DFT-PBE run on ZnSnPSb (space group Pmm2) (remark: doubtful) finished: density of states within about 0.2 eV of the Fermi level = 0.086 states/eV per atom
AM05 run on tungsten ditelluride, ultrathin sheet (remark: doubtful) finished: work function = 3.84 eV
SCAN run on TaCu (space group P-6m2) finished: volume = 14.9 Å³/atom
DFT-PBE run on monoclinic GeSi₅N₈ (space group Pm, #6), -2% [100] uniaxial strain finished: longest distance from N to its first shell of neighbours = 1.839 Å, mean transverse strain = 0.546 %